orthorhombic AcSnGe in Cmmm, orthorhombic, (101)-oriented surface by r²SCAN → E_surf 0.70 J/m2
orthorhombic Pd2AlO6 in Pbcn, orthorhombic, (120)-oriented surface by r²SCAN → E_surf 1.47 J/m2
rhombohedral Sc2N in R-3m, rhombohedral, (10-14)-oriented surface by r²SCAN → E_surf 1.31 J/m2
cubic La4NiCd in F-43m, cubic, (511)-oriented surface, no spin by r²SCAN → E_surf 0.89 J/m2
orthorhombic Mn7Si2B6 in Pmmn, orthorhombic, (111)-oriented surface by r²SCAN → E_surf 2.18 J/m2
orthorhombic ordered In0.5Al0.5As in Pna21, orthorhombic, (100)-oriented surface by r2SCAN+rVV10 → E_surf 0.74 J/m2
CdGeO3 ilmenite, (10-11)-oriented surface by r²SCAN → E_surf 0.97 J/m2
tetragonal BaMg2Al2N4 in P4/m, tetragonal, (120)-oriented surface by r²SCAN → E_surf 1.18 J/m2
orthorhombic La3CAs in Pnma, orthorhombic, (001)-oriented surface by r²SCAN → E_surf 0.76 J/m2
monoclinic SrGe in P21/c, monoclinic, (001)-oriented surface by r²SCAN → E_surf 0.65 J/m2
emplectite BiCuS2, (102)-oriented surface by r2SCAN+rVV10 → E_surf 0.54 J/m2
Sr7Sn23Sb2O32 in P1, (100) surface by r²SCAN → E_surf 0.36 J/m2
HfW7 in Im-3m, (110) surface by GGA-PBEsol → E_surf 3.29 J/m2
monoclinic Li6TlSn8Br24 in C2, monoclinic, (100)-oriented surface by r²SCAN → E_surf 0.05 J/m2
MgCu2Si2 in I4/mmm, (101) surface by GGA-PBEsol → E_surf 1.12 J/m2
orthorhombic Ca2HfO4 in Pmc21, orthorhombic, (001)-oriented surface by r²SCAN (remark: may be polar) → E_surf 1.37 J/m2
tetragonal TiW2MnFe5Al3 in I-4m2, tetragonal, (101)-oriented surface, no spin by r²SCAN (remark: may be polar) → E_surf 3.54 J/m2
monoclinic Ca3Mg5F16 in P2/c, monoclinic, (411)-oriented surface by r2SCAN+rVV10 → E_surf 0.74 J/m2
triclinic EuBi11O11(SO3)6F in P1, triclinic, (1-10)-oriented surface by r²SCAN → E_surf 0.32 J/m2
triclinic Cd15PbGe8Si8P32 in P1, triclinic, (110)-oriented surface by r²SCAN → E_surf 0.67 J/m2
Ca2NiSi3 in C2221, (011) surface, no spin by r²SCAN → E_surf 1.00 J/m2
orthorhombic BeSiAs2 in Pna21, orthorhombic, (110)-oriented surface by r²SCAN → E_surf 0.89 J/m2
monoclinic MgCd2BeS4 in Pc, monoclinic, (012)-oriented surface by r2SCAN+rVV10 → E_surf 0.62 J/m2
cubic Ge(SO3)(SeO3) in P213, cubic, (210)-oriented surface by r2SCAN+rVV10 → E_surf 0.96 J/m2